Calculated properties

| formula | case | functional | remark | result |
|---|---|---|---|---|
| amorphous phase of In-Ga-Zn-O with 2:1:1 cation stoichiometry | In atom (neighbours O at 2.16, 2.18, 2.22, 2.24 and 2.37 Å; H at 1.77 Å; nearest metal Ga at 2.89 Å; 1.77 Å from the defect) at interstitial H (charge -1; as H on metal; nearest metals In at 1.8 Å, In at 2.7 Å, Zn at 2.8 Å, Zn at 2.9 Å and Zn at 3.5 Å) | LAK on r2SCAN geometries | such values missed their lab check, which had only other elements; a learned potential made the glass; usually not the lowest form at this charge | C_Q(¹¹⁵In) -209 MHz; electric field gradient asymmetry parameter 0.47 |
| amorphous phase of In-Ga-Zn-O with 3:1:1 cation stoichiometry | In atom (bonded to 5 O; 2.72 Å from the defect) at interstitial H (charge -1; as a hydroxyl; nearest metals In at 2.3 Å, Zn at 2.3 Å, Zn at 2.6 Å, In at 2.7 Å and In at 2.8 Å) | HSE06 on r2SCAN geometries | such values missed their lab check, which had only other elements; a learned potential made the glass; it may ionize in a larger cell; metals trap two of the electrons, and in HSE06 such forms are almost never as stable as charge +1; the sign means little, as η is near 1 | C_Q(¹¹⁵In) 232 MHz |